Q: What does PET-OMAD-S (machine-learned potential) give for rhombohedral PbSnSeTe (R3m, no. 160) (at a pressure of 2 GPa)?
A: The lowest zone-center optical phonon frequency (negative if imaginary) is 58.11 cm⁻¹.

Task: estimate the DFT-PBE result for Ga13Ge2 (R-3m).
Answer: lowest zone-center optical phonon frequency (negative if imaginary) 18.49 cm⁻¹

Task: estimate the DFT-PBEsol result for cubic perovskite strontium titanate (biaxially strained by +0.75% in the (111) plane).
Answer: lowest zone-center optical phonon frequency (negative if imaginary) -97.67 cm⁻¹ and direction-averaged optical dielectric constant 6.379
Experimentally, unstrained SrTiO3 (Pm-3m) has an electronic permittivity of 6.1 (refractive index squared).

Task: estimate the GFN1-xTB (tight binding) result for trigonal ordered Si0.5Ge0.5 (P3m1, no. 156) (biaxially strained by +1.5% in the (0001) plane, cell otherwise fixed).
Answer: lowest zone-center optical phonon frequency (negative if imaginary) 59.81 cm⁻¹

Task: estimate the SevenNet-l3i5 (machine-learned potential) result for Pb2MgS2Se (P-3m1) (+1% biaxial strain in the (0001) plane).
Answer: lowest zone-center optical phonon frequency (negative if imaginary) 39.56 cm⁻¹

Q: What does PET-OMat-S (machine-learned potential) give for HgCdSTe (R3m)?
A: The lowest zone-center optical phonon frequency (negative if imaginary) is 26.51 cm⁻¹.

Task: estimate the PET-OMat-S (machine-learned potential) result for hexagonal Ba2FeTe3 (P-6, no. 174).
Answer: lowest zone-center optical phonon frequency (negative if imaginary) -26.47 cm⁻¹

Task: estimate the SevenNet-l3i5 (machine-learned potential) result for Al4P2AsSb (Pmm2) (-2% uniaxial strain along [010]).
Answer: lowest zone-center optical phonon frequency (negative if imaginary) 74.01 cm⁻¹

Task: estimate the PET-OMAD-S (machine-learned potential) result for hexagonal SiGe2C (P-6m2, no. 187).
Answer: lowest zone-center optical phonon frequency (negative if imaginary) -42.52 cm⁻¹

Q: What does PET-MAD-S 1.6 (machine-learned potential) give for cubic perovskite lanthanum aluminate (biaxially strained by -1% in the (001) plane)?
A: The lowest zone-center optical phonon frequency (negative if imaginary) is 158.2 cm⁻¹.

Task: estimate the SevenNet-l3i5 (machine-learned potential) result for rhombohedral ZrGe5N8 (R-3m, no. 166).
Answer: lowest zone-center optical phonon frequency (negative if imaginary) 46.46 cm⁻¹

Q: What does Stillinger-Weber (force field) give for monoclinic ordered Hg0.25Zn0.75S (Pm, no. 6) (biaxially strained by +2% in the (010) plane)?
A: The lowest zone-center optical phonon frequency (negative if imaginary) is 67.71 cm⁻¹.